monoclinic Ti$_3$VC$_2$N$_2$ in C2/m, #12
functional: PBEsol+DMFT
largest lasting moment of a d shell in the paramagnet: 0.514 μB
largest instantaneous moment of a d shell: 1.805 μB
mass enhancement of the quasiparticles: 1.384

AlB2-type VB$_2$, substitutional Cl on the B site, 1 in 16
functional: PBEsol+DMFT
largest lasting moment of a d shell in the paramagnet: 0.231 μB
largest instantaneous moment of a d shell: 1.834 μB

alpha-AgGaO$_2$ in R$\bar{3}$m, #166, substitutional Ru on the Ga site, 1 in 7
functional: PBEsol+DMFT
largest lasting moment of a d shell in the paramagnet: 0.939 μB
largest instantaneous moment of a d shell: 1.365 μB

cubic Nb$_2$MoCo in Fm$\bar{3}$m, #225
functional: PBEsol+DMFT
largest lasting moment of a d shell in the paramagnet: 0.639 μB
largest instantaneous moment of a d shell: 1.732 μB
mass enhancement of the quasiparticles: 1.718

rhombohedral Ti$_3$GaN in R$\bar{3}$m, #166
functional: PBEsol+DMFT
largest lasting moment of a d shell in the paramagnet: 0.227 μB
largest instantaneous moment of a d shell: 1.603 μB
mass enhancement of the quasiparticles: 1.284

Ru3Co5Si8 in R3, neutral Co vacancy (next to 7 Si), 32-atom cell
functional: PBEsol+DMFT
largest lasting moment of a d shell in the paramagnet: 0.319 μB
largest instantaneous moment of a d shell: 1.401 μB

CaFe2Si2 in I4/mmm, (101) surface, 7.2 Å film
functional: PBEsol+DMFT
largest lasting moment of a d shell in the paramagnet: 1.471 μB
largest instantaneous moment of a d shell: 2.065 μB

Ti2Mn2Ir2AlGe in P-4m2, neutral Ti vacancy (site 2 of 2), 32-atom cell
functional: PBEsol+DMFT
largest lasting moment of a d shell in the paramagnet: 3.290 μB
largest instantaneous moment of a d shell: 3.485 μB